Simulation summary

Compound  System  Functional  Remark  Result
hydroxylated monoclinic HfO2(-111) surface with terminal and bridging OH densities of 2.3 and 2.3 nm⁻², respectively  reaction O-H* + Ni(iPr-amd)2 → O-Ni(iPr-amd)* + HiPr-amd (first ligand exchange; iPr-amd = N,N'-diisopropylacetamidinato), periodic surface cell, 1.31 nm²  HSE06-D3(BJ)//r²SCAN+rVV10  not checked against measurements  net reaction energy including product desorption, from separated reactants to separated products -1.31 eV; energy of the separated products relative to the separated reactants, at the best site found -1.44 eV; reaction energy from separated reactants to adsorbed products, before desorption -1.88 eV; desorption energy of the volatile product 0.57 eV
densified SiO2 glass  reaction Si-O + NH3 → Si-NH2 + H-O of one molecule with one Si-O bond, product state for one 1.65 Å Si–O bond chosen for a low-energy transition state, attacked Si bonded to 4 O, leaving O bonded to 2 Si with a bond angle of 123°  r²SCAN+rVV10  the glass is a bond-switching model  attacked-Si Bader charge 3.23 e; q_Bader(leaving O) -1.51 e; Bader charge q of the N from the incoming molecule -1.62 e; net atomic charge of the transferred H from Bader analysis 0.68 e